First-principles data

compound  space group  theory  remark  excess enthalpy over a mechanical mixture of F-43m Fe$_{2}$CoGe and F-43m Fe$_{2}$CoSi [meV per atom]
Co$_{2}$Fe$_{4}$SiGe  P-4m2  hybrid DFT (HSE06)  doubtful: it includes the strain energy of another functional's geometry  -17.79